{"compound": "Ca3Ni4Zn4", "space_group": "I-43m", "method": "r²SCAN", "electrons per atom (filled shells, Ni 3d)": 9.1, "band centre from the Fermi level (filled shells, Ni 3d) [eV]": -1.75, "electrons per atom (filled shells, Zn 3d)": 10, "band centre from the Fermi level (filled shells, Zn 3d) [eV]": -7.20}